Calculated properties

PBEsol predicts that polar orthorhombic (Pca21) HfO$_2$ ((101) film at +2% biaxial strain, uniform polarization reversal with the polar and spacer layers swapping roles) (remark: not checked against measurements; another path to the same state is lower) has a switching barrier of 74.5 meV per formula unit.
r²SCAN predicts that polar orthorhombic (Pca21) HfO$_2$ with Y on 12.5% of the cation sites and Ta on 12.5% of the cation sites (stress-free, one quasi-random Hf24Y4Ta4O64 cell, lowest unconstrained path found for polarization reversal in 32 formula units) (remark: not checked against measurements) has a switching barrier of 36.7 meV per formula unit.